DFT results

## tetragonal SbBO4 [#82]
a calculation of effective masses (r2SCAN on HSE06's structure, without spin-orbit coupling) results
hole mass in the lightest direction: 4.66 mₑ
hole mass in the heaviest direction: 6.24 mₑ
holes' distance to the next band at their edge: 0.32 eV
least vertical distance from the electrons' band to the next, near its edge, in r2SCAN: 4.24 eV
holes' least distance to the next band, among the states near their edge: 0.00 eV